First-principles data

## RuCp2 adsorbed on Al-terminated RuAl(100) precovered with 16.1 H per nm², surface cell area 1.61 nm²
RPBE//rev-vdW-DF2 results
remark: the same calculation in rev-vdW-DF2 missed its lab check on clean surfaces; it binds differently on the clean surface
change in adsorption energy from the clean surface (positive if weaker): -0.73 eV

## rearranged form of bare β-Si3N4(0001), one impact of a neutral 25 eV H atom, incident along the normal, aimed at a point 0.1 Å from the highest Si atom, on a line that passes 0.10 Å from Si 0.6 Å below the top and 1.66 Å from N at the top, slab at 0 K, depths below the host's highest atom, negative above it
r2SCAN molecular dynamics results
remark: the pseudopotentials make the closest collision's repulsion too low; one trajectory, not a mean
kinetic energy of the projectile (at 5.7 fs): 21.94 eV
kinetic energy of the projectile (at 6.6 fs): 22.21 eV
kinetic energy of the projectile (at 7.6 fs): 22.22 eV
kinetic energy of the projectile (at 8.6 fs): 22.21 eV

## atomic H adsorbed on Ni/Si-terminated NiSi(111) precovered with 1.9 dmap per nm², 1.54 nm² cell, dmap: 1-dimethylamino-2-propoxide
rev-vdW-DF2 results
remark: this method missed its lab check on clean surfaces; the layer rearranges into a lower form than its reference; the clean surface's cell may differ in width
change in adsorption energy from the clean surface (positive if weaker): 0.00 eV

## bare Ti(0001), C atom (in C2H5O; bonded to 3 H and C) of reacted EtOH (split into C2H5O (on Ti) and H (on Ti)), coverage 0.84 per nm²
PBEsol ΔSCF on r2SCAN+rVV10 geometries results
remark: its lab check passed, but had no case like this; other products may be lower
core-level C 1s binding energy (from the Fermi level, calibrated to one measured line): 285.15 eV